Hg5Te4S (space group R3m), (10-11) surface, ending in Hg over S and, on the other side, ending in Te over Hg, Te, Hg and Te
functional: r2SCAN+rVV10
average surface energy of the two slab faces: 0.30 J m-2
mean direction-averaged surface stress (tensile positive): 0.1 N/m

RhTeAt (space group C2/m)
functional: r2SCAN+rVV10
theoretical monolayer bandgap E$_{g}$: 0.86 eV
theoretical minimum direct band gap of the monolayer: 1.01 eV
theoretical single-layer band gap including spin-orbit interaction: 0.28 eV

Y$_{0.762}$Mg$_{0.238}$NiSb (space group F$\bar{4}$3m, No. 216), statistically disordered mixed crystal
functional: r²SCAN
mean Y–Ni NN distance: 2.74 angstrom
mean Mg–Ni NN distance: 2.67 angstrom

Mg$_{3}$As$_{2}$ (space group Ia$\bar{3}$, No. 206), vacancy on the As sublattice, 8a site at (0, 0, 0)
functional: r2SCAN with HSE06 band edges
unpaired-spin count for q = +3: 0.00
unpaired-spin count for q = +2: 1
unpaired-spin count for q = +1: 0.00
unpaired-spin count for q = 0: 1

LuNbO$_{4}$ (space group P2/c, No. 13), (010) surface, outermost layer 2 O, subsurface Lu
functional: r²SCAN
outward displacement of the outermost O atoms relative to the slab centre: -0.01 angstrom

MnSnSe$_{4}$ (space group P2/m, No. 10)
functional: r2SCAN+rVV10
theoretical monolayer bandgap E$_{g}$: 0.00 eV

Cu$_{3}$Sn(PO$_{4}$)$_{4}$ (space group Pm, No. 6), (100) surface, outermost layer 3 O, subsurface Cu, from the bulk band edges
functional: r²SCAN
electron affinity χ: 7.66 eV

Tl$_{3}$BS$_{3}$ (space group P2$_{1}$/m, No. 11), interstitial S, in the growth limit that most favours this defect
functional: r2SCAN with HSE06 band edges
remark: further charges may be stable
formation energy at the VBM for charge state 0: 0.52 eV
formation energy at the VBM for charge state -1: 2.18 eV
formation energy at the VBM for charge state -2: 2.71 eV